DFT results

Ag-containing Σ7 (0001) CSL twist boundary in hcp Ru, with 0.75 solute atoms per square nanometre by DFT-PBEsol (remark: the same calculation in r2SCAN missed its lab check) → lowest segregation energy E_seg,min with respect to the most stable solute site in bulk Ru (negative if bound) -0.72 eV
S diffusion along the coincidence interface of Ru(0001) with Ti-terminated TiN(111), matched at 16:13 surface cells, rotated by 13.9°, TiN strained by 0.3% and 0.3% by DFT (r2SCAN) (remark: this method missed its lab check; an idealized interface) → segregation energy relative to the most stable site in bulk Ru (negative = favourable) -1.88 eV
O diffusion along the coincidence interface of Ru(0001) with two sheets of graphene, matched at 13:16 surface cells, rotated by 13.9°, graphene strained by -1% and -1% by rev-vdW-DF2 (remark: the same calculation in r2SCAN missed its lab check; an idealized interface) → segregation energy relative to the most stable site in bulk Ru (negative = favourable) -2.80 eV
Cu diffusion along the coincidence interface of Ru(0001) with β-Si3N4(0001), matched at 25:3 surface cells, rotated by 30°, Si3N4 strained by 2.6% and 2.6% by RPBE (remark: the same calculation in r2SCAN missed its lab check; an idealized interface) → segregation energy relative to the most stable site in bulk Ru (negative = favourable) -0.94 eV
N diffusion along the coincidence interface of Ru(0001) with O-terminated α-quartz SiO2(0001), 13:4 heterointerface supercell, azimuthal angle 13.9°, misfit strain of -0.9% and -0.9% accommodated in SiO2 by DFT-PBEsol (remark: the same calculation in r2SCAN missed its lab check; an idealized interface; some host atoms leave their sites in the lowest form) → segregation energy relative to the most stable site in bulk Ru (negative = favourable) -1.95 eV